Formula & Symmetry & System & Functional & Remark & Result \\
\hline
amorphous oxide with a metal composition of In:Ga:Zn = 1:3:6 & - & O atom (of a hydroxyl; neighbours Ga at 1.89 Å (which has 4 O), Zn at 1.99 Å (4 O), Zn at 2.12 Å (5 O); H at 0.981 Å; 0.98 Å from the defect) at interstitial H (charge -1; as a hydroxyl; nearest metals Ga at 2.3 Å, Zn at 2.4 Å, Zn at 2.5 Å, Zn at 2.6 Å and Zn at 2.6 Å) & LAK ΔSCF on r2SCAN geometries & a learned potential made the glass; metals trap two of the electrons, and in HSE06 such forms are almost never as stable as charge +1; includes a lasting rearrangement of the glass; without the cell's charged background, about 0.2 eV higher per unit of positive charge & oxygen 1s core-level binding energy minus its mean value in the film without defects 1.87 eV \\
formation of the neutral complex [Ni(CO$_{3}$)(H$_{2}$O)$_{4}$] from [Ni(H$_{2}$O)$_{6}$]²⁺ and CO$_{3}$²⁻ with release of 2 H$_{2}$O in aqueous solution & - & ligand, in any protonation state: carbonate & ωB97M-V/SMD//B3LYP-D4 with no outer waters & this method missed its lab check; the method's mean absolute error on like measurements is 8.1 log units & log10 of the stability constant at 25 °C 17.5; standard Gibbs free energy of reaction at 25 °C -99.9 kJ mol⁻¹ \\
gas-phase DI channel e⁻ + SiH$_{2}$(NiPr$_{2}$) → 2e⁻ + SiH(NiPr$_{2}$)⁺ + H & - & - & r2SCAN-D4//ωB97X-D3(BJ) & not checked against measurements & thermodynamic threshold (T = 0 K) 9.76 eV \\
β-Si3N4(0001) with 6.0 OH and 6.0 NH per nm² & - & reaction Ru(dmbd)(CO)3 → Ru(dmbd)(CO)2* + CO (Ru(dmbd)(CO)3 = tricarbonyl(2,3-dimethylbutadiene)ruthenium), 1.50 nm² cell, gas at 10 Pa & transition-state theory on HSE06-D3(BJ)//r2SCAN+rVV10 & not checked against measurements; the slab has a lower form; with estimated vibrations & Arrhenius activation energy of the gaseous product's desorption step, 250 °C 0.14 eV; log10 k$_{des}$ (k$_{des}$ in s⁻¹) for the gaseous product at 250 °C 11.9 \\
LaRu$_{4}$B$_{4}$ & P4$_{2}$/n & at the r2SCAN equilibrium geometry & r2SCAN + Boltzmann transport with a constant mean free path & this method missed its lab check & ordinary Hall coefficient for B ∥ a and ω$_{cτ}$ ≪ 1 at 295 K (R$_{H}$ < 0 for electrons) 6.13 ×10⁻¹⁰ m³/C; low-field ordinary R$_{H}$ (295 K, H ∥ c) 2.15 ×10⁻¹⁰ m³/C; ordinary ⟨R$_{H}$⟩ (295 K, B → 0, orientation average) 4.80 ×10⁻¹⁰ m³/C \\
gas-phase reaction Te(OtBu)2 + H2O → Te(OH)(OtBu) + tBuOH & - & - & CCSD(T)//ωB97M-V & not checked against measurements; the barrier from the reactants' complex may be much higher & single-step enthalpy barrier at 298 K from separated reactants 64.0 kJ mol⁻¹ \\
aqueous-phase Ge–H bond cleavage by H2O in a GeH(GeH$_{3}$)$_{2}$–H cluster representing germanium & - & pure water, 6 explicit water molecules added, direct reaction, no adduct formed & ωB97M-V/SMD//B3LYP-D4 & this method missed its lab check & complexation free energy at 25 °C (reactant complex minus separated reactants) 19.7 kJ mol⁻¹; ΔG‡ vs. separated reactants (Ge–O formation, Ge–H cleavage, H transfer, 25 °C) 192.5 kJ mol⁻¹; ΔG$_{PC}$ relative to isolated reactants (T = 25 °C) 21.4 kJ mol⁻¹ \\
amorphous Al2O3 with 7.2 OH per nm² & - & reaction [C5H7O2]* + Mo(C6H6)2 → [C5H7O2]Mo(C6H6)* + C6H6 at a full inhibitor layer of acetylacetone (enol) (bound by Hacac + OH* → C5H7O2* + H2O; 3.6 per nm²), 1.11 nm² cell, gas at 10 Pa & transition-state theory on r2SCAN+rVV10 & not checked against measurements; a structure isn't fully relaxed; from a constrained structure, not a true saddle; one patch of a glass that a learned potential made; the slab has a lower form; the top may be a constrained point on the way into the layer; the true top may be higher; with estimated vibrations & lg of the reactive collision probability at the surface at 250 °C -16.3 \\
amorphous oxide with a metal composition of In:Ga:Zn = 1:1:4 & - & O atom (bonded to 1 In, 1 Ga and 1 Zn; to 1 In, 1 Ga and 2 Zn without the defect; 3.77 Å from the defect) at interstitial H (charge +1; as a hydroxyl; nearest metals Ga at 2.4 Å, Zn at 2.6 Å, In at 2.6 Å, Ga at 3.1 Å and Ga at 3.5 Å) & DFT-r2SCAN & such values missed their lab check; a learned potential made the glass; the sign means little, as η is near 1 & ¹⁷O quadrupolar coupling constant C_Q 3.23 MHz; asymmetry parameter η of the electric field gradient tensor 0.97 \\
reaction MoCp2Cl2* + B* → MoCp2Cl* + BCl* on Mo(110) & - & - & RPBE//rev-vdW-DF2 & the barrier may be far too high, as the path may not begin at the reactant's lowest pose & activation energy relative to the separately adsorbed reactants 1.25 eV \\
Cu(111) (clean surface) & - & Cl atom (bonded to Sb) of intact adsorbed SbCl3, coverage 1.14 × 10¹⁴ cm⁻² & r2SCAN on r2SCAN+rVV10 geometries & at best metastable, as a reacted form is lower & Q$_{Bader}$ of Cl (ground state) -0.52 e \\
silicon-doped Hf$_{0.5}$Zr$_{0.5}$O$_{2}$ in the polar Pca2_1 phase, Si on 6.25% of cation sites & - & (111) thin film under 0% epitaxial strain, equal biaxial, one Hf$_{15}$Zr$_{15}$Si$_{2}$O$_{64}$ SQS supercell, single-domain, Cartesian 1 along the longest lattice vector of the polar cell, 3 along +P with fluorite as the zero of polarization & DFT-r2SCAN & not checked against measurements & elastic stiffness C$_{44}$ 80 GPa; elastic stiffness C$_{55}$ 1 GPa; elastic stiffness C$_{66}$ 89 GPa \\
missing O atom at the (100) 180° domain wall of ferroelectric orthorhombic HfO$_{2}$ (space group Pca2₁) & - & with the tetragonal pattern reversed and the polar layers in register, charge 0, defect at (0.25, 0.25, 0.25) of the non-polar parent's cell, 4-fold O site, one defect per 51 Å² of wall, wall moving with oxygen crossing the cation plane & LDA on r2SCAN+rVV10 geometries & not checked against measurements & barrier to the wall stepping through the defect in the more favourable direction 0.083 eV; migration barrier for the domain-wall step through the defect, harder direction 0.256 eV; maximum cumulative energy rise as the domain wall passes the defect, easier direction 0.256 eV; highest overall energy barrier for domain-wall motion past the defect in the harder direction 0.257 eV; domain-wall motion barrier without the defect, for the same wall area 0.124 eV \\
an O vacancy in amorphous In-Ga oxide (In:Ga = 1:5) & - & mean over sites & HSE06 (relaxed in HSE06) + transition-state theory with r2SCAN prefactors & a learned potential made the glass; not checked against measurements; only 12 of 32 sites gave a value; in r2SCAN it would probably ionise first at most sites; a larger cell would probably lower r2SCAN's barrier at most sites & log10(rate/s⁻¹) at T = 100 °C, vacancy migration by the lowest-barrier single hop, charge 0 -12.5; log10(rate/s⁻¹) at T = 250 °C, vacancy migration by the lowest-barrier single hop, charge 0 -4.8; log10(rate/s⁻¹) at T = 400 °C, vacancy migration by the lowest-barrier single hop, charge 0 -0.5 \\
the gas-phase dissociative ionization e⁻ + TaOCl → TaCl + O⁺ + 2 e⁻ & - & - & PBE0-D3(BJ)//ωB97X-D3(BJ) & not checked against measurements; a ground state's spin is unsure; lacks the spin-orbit correction & thermodynamic threshold (T = 0 K) 22.05 eV \\
Σ11 (441)/(-2-25)[1-10] asymmetric tilt grain boundary in diamond-cubic Si & - & - & DFT-r2SCAN & not checked against measurements & grain boundary energy 0.730 J/m²; grain boundary expansion (excess volume per unit area) 0.06 Å \\
Si(001)–SiO$_{2}$ interface model 2 & - & Si atom (bonded to 3 O at 1.61 to 1.65 Å and 1 Si at 2.49 Å; 1.2 Å from the defect's centre; 5.6 Å into the amorphous SiO2 from the interface) at an O vacancy (charge 0; 5.2 Å into the amorphous SiO2 from the interface) in a stack & r2SCAN ΔSCF on HSE06 geometries & atoms' shifts narrowly missed their lab check; one small model of the interface; the frozen core made Si's shifts 12% too large in test molecules & Si 2p core-level shift relative to the same atom in the defect-free structure -0.66 eV \\
wurtzite zinc oxide & P6$_{3}$mc & Li$_\text{i}$-S$_\text{O}$ associate, in the q = +1 charge state & DFT-r2SCAN & such values missed their lab check & initial-state O 1s core-level binding-energy shift relative to the perfect crystal, averaged over 2 atoms 2.3 Å from the defect center 0.60 eV; initial-state O 1s core-level binding-energy shift relative to the perfect crystal, averaged over 2 atoms 2.7 Å from the defect center 0.53 eV; initial-state ΔBE(O 1s) vs. defect-free crystal (single atom at r = 3.1 Å from defect center) 0.61 eV; initial-state ΔBE(O 1s) vs. defect-free crystal (single atom at r = 4.0 Å from defect center) 0.32 eV \\
bare rutile GeO2(110) & - & recoil ejection of O from the surface, momentum imparted along the outward normal to the topmost atom, O, held to the surface by 2 O-Ge bonds, 1.07 nm² surface cell at 0 K & DFT-r2SCAN & on a coarse k-mesh that may miss the band edges & calculated E$_{g}$ (slab, before recoil) 2.21 eV \\
amorphous oxide with a metal composition of In:Ga:Zn = 2:1:2 & - & Zn atom (with a share of the trapped electrons; neighbours O at 1.92, 1.97 and 2.08 Å; nearest metal Zn at 2.41 Å; 2.92 Å from the defect) at an O vacancy holding one H (charge -1; as H on metal; the missing O was bonded to 2 In and 2 Zn; nearest metals In at 2.2 Å, In at 2.2 Å, Zn at 2.5 Å, Zn at 2.9 Å and Zn at 3.0 Å) & LAK ΔSCF on r2SCAN geometries & not checked against measurements; a learned potential made the glass; it may ionize in a larger cell; metals trap two of the electrons, and in HSE06 such forms are almost never as stable as charge +1; includes a lasting rearrangement of the glass; without the cell's charged background, about 0.2 eV higher per unit of positive charge & zinc 2p core-level binding energy minus its mean value in the film without defects -0.48 eV \\
single Ru adatom at a square-microfacet (A-type) step on Ru(0001) with Sb occupying every third site along its edge & - & - & r2SCAN+rVV10 & the adatom is metastable, as it's lower once it enters or rearranges the surface; functionals disagree on its spin; the slab's magnetism may be an artefact; the added element's arrangement is assumed & total-energy difference, adatom at the base of the step minus adatom on the terrace -1.289 eV \\
bare RuAl(110) & - & C atom (in CH3S; bonded to 3 H and S) of reacted MeSH (split into CH3S (on Ru) and H (on Ru)), coverage 1.00 per nm² & r2SCAN on r2SCAN+rVV10 geometries & other products may be lower & Q$_{Bader}$ of C (ground state) -0.14 e; Q$_{Bader}$ of C (final state, incl. core-hole charge) -1.13 e; increase in the adsorbate's Bader electron population with the core hole (an overestimate of the charge transfer) 0.63 \\
SiC (silicon carbide) & F$\bar{4}$3m & [110] tensile deformation with full transverse and shear relaxation & DFT-r2SCAN & - & true axial stress σ$_{t}$ under 30% tensile strain 57.0 GPa; true axial stress σ$_{t}$ under 32.5% tensile strain 56.9 GPa; true axial stress σ$_{t}$ under 35% tensile strain 56.4 GPa; true axial stress σ$_{t}$ under 37.5% tensile strain 55.4 GPa \\
defect complex of an oxygen vacancy and an added nitrogen atom near the a-Al$_{2}$O$_{3}$/a-In$_{3}$GaZn$_{2}$O$_{8}$ heterointerface & - & in the amorphous In$_{3}$GaZn$_{2}$O$_{8}$, 6.7 Å away from interface 2 & DFT-HSE06 & one site in one model; a metastable level; the glass itself may hold the carrier; includes a wider rearrangement of the stack; an unsure charge correction; this method missed its lab check & ε(+4/+3) − E$_{VBM}$, a-In$_{3}$GaZn$_{2}$O$_{8}$ 1.93 eV \\
bixbyite indium oxide & - & point defect B$_\text{i}$ & DFT-r2SCAN & - & net atomic charge of B from Bader analysis, defect charge state +3 2.41 e \\
HexSH adsorbed on dried amorphous SiO2, with strained, exposed Si and 1.4 free OH per nm² & - & molecular adsorption, coverage 0.69 nm⁻² & r2SCAN+rVV10 & one small patch, and a learned potential made the glass; the surface is metastable, as it has a lower form & Q$_{Bader}$(adsorbate), net 0.11 e; adsorption-induced vacuum level shift -0.70 eV \\
Al(CH3CH(CH2)CH3)2Cp adsorbed on Al/Sc-terminated Al3Sc(111) & - & - & optB88-vdW//rev-vdW-DF2 & the same calculation in rev-vdW-DF2 missed its lab check on binding energies & harmonic Gibbs free energy of adsorption at 10 Pa and 200 °C -0.18 eV; harmonic Gibbs free energy of adsorption at 10 Pa and 300 °C 0.14 eV; harmonic Gibbs free energy of adsorption at 10 Pa and 400 °C 0.45 eV \\
P42/nmc tetragonal Hf$_{0.5}$Zr$_{0.5}$O$_{2}$, Sc on 12.5% of cation sites, compensating O vacancies on 3.12% of O sites & - & σ = 0, single SQS configuration, Hf$_{14}$Zr$_{14}$Sc$_{4}$O$_{62}$ & DFT-HSE06 & not checked against measurements & shortest axis of the pseudocubic unit cell 5.063 Å; second-longest pseudocubic lattice parameter 5.066 Å; longest cell edge in the pseudocubic setting 5.142 Å \\
aqueous half-reaction [V(H2O)6]³⁺ + e⁻ ⇌ [V(H2O)6]²⁺ & - & - & ωB97M-V/SMD//B3LYP-D4 with 12 explicit outer waters & the method's mean absolute error on like measurements is 0.19 V & standard-state reduction potential referenced to SHE -0.19 V \\
rock-salt titanium nitride & Fm$\bar{3}$m & point defect Ni$_\text{Ti}$ & RPBE & not checked against measurements & P$_{min}$, lowest principal value of the elastic dipole tensor P$_{ij}$ (P > 0 for expansion) 1.0 eV; intermediate eigenvalue of the elastic dipole tensor (positive for lattice expansion) 1.0 eV; elastic dipole tensor, max. principal value (> 0 for expansion) 4.0 eV \\
NbCl$_{5}$* + SiCl$_{3}$* → NbCl$_{4}$* + SiCl$_{4}$* on NbSi$_{2}$(10$\bar{1}$2) (Si termination) & - & - & harmonic transition-state theory on optB88-vdW//rev-vdW-DF2 & the same calculation in rev-vdW-DF2 missed its lab check on barriers; the surface itself rearranges; a much lower path may exist; further bonds break past the saddle & base-10 logarithm of the per-site forward rate constant in s⁻¹ at 200 °C and unit coverages 0.1; base-10 logarithm of the per-site forward rate constant in s⁻¹ at 300 °C and unit coverages 2.4; base-10 logarithm of the per-site forward rate constant in s⁻¹ at 400 °C and unit coverages 3.9; 300 °C reverse rate constant per site at unit coverages, log10(k/s⁻¹) 5.6 \\
a-AlN & - & reaction Al-N + HCl → Al-Cl + H-N of one molecule with one Al-N bond, at one 1.89 Å bond picked as typical, with the attacked Al bonded to 4 N, and the leaving N to 4 Al at angles of 100°, 121° and 122° to the bond, in the product & r2SCAN+rVV10 & a learned potential made the glass; other bonds change too; the molecule falls apart with no barrier; the attacked bond doesn't fully break & Al–N distance for the scissile bond (attacked to departing atom) 2.03 Å; distance of the molecule's chlorine atom from the attacked aluminum atom 2.47 Å; separation of the migrating hydrogen from the molecule-derived chlorine 2.17 Å; internuclear distance r from the migrating H to the leaving-group N 1.03 Å \\